monoclinic ordered Ga0.5Al1.5O3 [Cm, monoclinic], (100) plane strained biaxially by +2%, remaining dimensions unchanged by PBE => electron effective mass m* 0.33 m₀
Mg2ZnO3 [P-3m1] by SCAN => electron effective mass m* 0.33 m₀
trigonal Zn2Cd2S3Se [P3m1, trigonal], ε = +3.6% along [1-100], all other strain components zero by PBEsol => electron effective mass m* 0.11 m₀
Sb3InSe2Te4, ultrathin sheet by PBE (remark: doubtful) => electron effective mass m* 0.13 m₀
cubic TiO2 [Fd-3m, cubic] by PBE => electron effective mass m* 0.94 m₀; vs measured: TiO2 (anatase, I41/amd): electron mass 1 m_e (smallest effective mass, slightly oxygen-deficient)
monoclinic NbTaScYO8 [P2, monoclinic], ε = -3.6% along [001], all other strain components zero by r2SCAN => electron effective mass m* 2.28 m₀
BiSnSbTe4, ultrathin sheet, uniaxial strain of +3% in the sheet plane, transverse to the shortest primitive vector by PBE => electron effective mass m* 0.11 m₀
rhombohedral InKS2 [R-3m, rhombohedral] by PBEsol => electron effective mass m* 0.21 m₀
monoclinic GeTi3O8 [C2/m, monoclinic] by PBEsol => electron effective mass m* 0.77 m₀
monoclinic Na2H3CO4F [P2_1/m, monoclinic], +2% (010) biaxial strain by r2SCAN => electron effective mass m* 0.58 m₀
Ca2ScNbO6 [P4/mmm] by r2SCAN (remark: doubtful) => electron effective mass m* 0.45 m₀
monoclinic CsHSO4, -0.5% (100) biaxial strain by PBE => electron effective mass m* 0.51 m₀
ZrSiO4 [I41/amd] by WC (remark: doubtful) => electron effective mass m* 2.93 m₀
Rb2N2O3Se2S [Pm], +0.8% biaxial strain in the (001) plane by PBE (remark: doubtful) => electron effective mass m* 1.28 m₀
monoclinic Al3ScO6 [Cm, monoclinic], +1% (100) biaxial strain by PBE (remark: doubtful) => electron effective mass m* 1.58 m₀
tetragonal Al2LuLaO6 [I-42m, tetragonal], (001) plane strained biaxially by +3%, remaining dimensions unchanged by r2SCAN => electron effective mass m* 0.76 m₀